Simulation summary

the gas-phase dissociative ionization e⁻ + CoCp(C2Me2)(CO) → Co(C2Me2)(CO) + Cp⁺ + 2 e⁻, C2Me2: 2-butyne; ωB97M-V//ωB97X-D3(BJ) (remark: not checked against measurements; the double hybrid and the other functionals disagree); thermochemical threshold energy at 0 K 11.28 eV
gas-phase electron-impact process ScCl3·py + e⁻ → ScCl2·py⁺ + Cl + 2 e⁻, py: pyridine; r2SCAN-D4//ωB97X-D3(BJ) (remark: not checked against measurements); thermochemical threshold energy at 0 K 11.01 eV
the gas-phase dissociative electron attachment e⁻ + InMe3(NCMe) → InMe3⁻ + MeCN, NCMe: acetonitrile; CCSD(T)//ωB97X-D3(BJ) (remark: not checked against measurements); thermochemical threshold energy at 0 K 0.20 eV
gas-phase dissociative electron attachment e⁻ + ScCp2(SH) → ScCp(SH) + Cp⁻; r2SCAN-D4//ωB97X-D3(BJ) (remark: not checked against measurements); thermochemical threshold energy at 0 K 2.56 eV
gas-phase ion-pair formation e⁻ + OsCp2 → OsCp⁺ + Cp⁻ + e⁻; CCSD(T)//ωB97X-D3(BJ) (remark: not checked against measurements); thermochemical threshold energy at 0 K 11.09 eV
the gas-phase dissociative ionization e⁻ + VCl3(NiPr2) → VCl2(NiPr2)⁺ (rearranged) + Cl + 2 e⁻; PBE0-D3(BJ)//ωB97X-D3(BJ) (remark: not checked against measurements; a ground state's spin is unsure); thermochemical threshold energy at 0 K 10.90 eV
neutral loss of CO on electron ionization of gas-phase Co(SiH3)(CO)4 (giving rearranged Co(SiH3)(CO)3⁺ + 2e⁻); ωB97M-V//ωB97X-D3(BJ) (remark: not checked against measurements; far from the other functionals; the double hybrid and the other functionals disagree); thermochemical threshold energy at 0 K 8.52 eV
the gas-phase dissociative ionization e⁻ + Sc(OAc)3 → Sc(OAc)2 + OAc⁺ (rearranged) + 2 e⁻; B2GP-PLYP-D3(BJ)//ωB97X-D3(BJ) (remark: not checked against measurements); thermochemical threshold energy at 0 K 13.51 eV